First-principles data

LiLuS2 in R-3m by GGA-PBEsol => elastic Debye temperature θD 321.9 K
Nb2PtNi in Cmmm by r²SCAN => a-axis length 5.489 Å, b-axis length 5.498 Å, c 4.018 Å, theoretical density 12.04 g/cm³, mean nearest-neighbour (NN) spacing 2.744 Å, average distance d_avg from Ni to the 12 nearest atoms 2.778 Å
MgCdTe2 in I-42d by LDA => E_f -0.60 eV atom⁻¹
PdNiF6 in R-3 by GGA-PBEsol => total magnetic moment per atom 0.25 μB per atom [lab value: saturation moment per atom = 0.177 μB (LiSbF6 type, 4.2 K, magnetization vs 1/H)]
GaAlS2Se in Cm, ε_biax = +1% in the (100) plane, all other strains zero by SG4 => calculated band gap 1.80 eV
Mg4ZnS4Se in R3m by MACE-MPA-0 (machine-learned potential) (remark: without LO-TO splitting) => maximum zone-center phonon frequency (no LO-TO splitting) 392 1/cm
TaNbMn in Imma by HISS (remark: doubtful: the cell isn't fully relaxed; without LO-TO splitting) => maximum zone-center phonon frequency (no LO-TO splitting) 353 1/cm
CoPdAgIn in Pmmm by HISS (remark: without LO-TO splitting) => maximum zone-center phonon frequency (no LO-TO splitting) 192 1/cm
Nb2Ru in P-3m1, under 8 GPa pressure by HSE => calculated band gap 0.00 eV
Zr2GeC in R3m by r2SCAN+SOC => calculated band gap 0.00 eV
V6WPt in I4/mmm by r²SCAN => lowest optical phonon frequency at Γ (imaginary shown as negative) 141.2 1/cm
Ca4AuCu in I422, (001) in-plane biaxial strain of -1% by r²SCAN => cell volume per atom 28.6 A^3/atom